DFT results

We ran r²SCAN on the (11-20) surface of Cs4BaI6 in R-3c and found that its surface energy per unit area is 0.10 J/m^2.